{"formula": "hafnium zirconium carbide HfZr3C2", "sg": "P-3m1, no. 164", "case": "N at the C position (next to 6 Zr), 1 of 12 replaced", "xc": "SG4", "remark": "doubtful: the average over energy may be far from the value at the Fermi level itself, and can even change the other way", "DOS within ~0.4 eV of EF [states/eV per atom]": 0.800}